We ran HSE06+D3 on Ga6Al2Se5S3 (P3m1) and found that its unit-cell edge length a is 3.688 Å, its lattice parameter c is 32.44 Å, its mass per unit volume is 4.188 g/cm^3, its mean nearest-neighbour distance is 2.405 Å, its smallest first-neighbour distance of gallium is 2.365 Å and its longest Ga–neighbour distance in the first coordination sphere is 2.505 Å. We ran SevenNet-0 (machine-learned potential) on rhombohedral Ag6SeO6 (R-3, rhombohedral) (remark: doubtful: it relaxed to a cell whose proportions differ from the given one's by over 8%; without LO-TO splitting) and found that its ω_max(Γ) is 522 1/cm. When tetragonal Pu3Ge (P4mm, tetragonal) is calculated with rev-vdW-DF2, the calculated band gap is 0.00 eV. When Cu5AuAg2In6Sn2 (Fmm2) (+2.4% biaxial strain in the (010) plane) is calculated with r2SCAN meta-GGA, the volume is 19.5 Å³/atom.